First-principles data

Within DFT (PBEsol), perovskite-type RbNbO3 (space group Amm2) (remark: doubtful) is found to have a lowest optical phonon frequency at Γ (imaginary shown as negative) of 28.67 1/cm.
Within RPBE, LaCuCoGe2 (space group I-4m2) is found to have a magnetic moment of 0.22 μB/atom.